Simulation summary

Formula & Symmetry & Method & Remark & Energy of mixing from NiO and NiSe in the P42/mmc structure [meV/atom] \\
\hline
Ni$_2$SeO & Fmmm, No. 69 & r2SCAN+rVV10 & doubtful: the cell and its end members may not have kept one structure & 296.1 \\
Ni$_4$SeO$_3$ & I$\bar{4}$2m, No. 121 & HSE06 & - & 253.2 \\